B at the Σ9 (221)[1-10] symmetric tilt grain boundary in fcc Ir, at interstitial sites, 1.13 atoms nm⁻² of solute; DFT (r2SCAN); minimum B-Ir distance 2.09 Å; boron solute charge by Bader partitioning 0.34 e; grain boundary expansion relative to the clean boundary, measured along the boundary normal 0.04 Å